First-principles data

At the BSE on r2SCAN level, rhombohedral (NF3)(CF4) [R3m, No. 160] shows a N K-edge XLD of 15.18 Mb and an E_CBM − E_peak for the first N K-edge XANES peak (BSE) of 9.7 eV.

According to DD-r2SCANH with spin-orbit coupling, MgBe4Se5 [I-4] has a calculated VBM–CBM gap of 4.1 eV.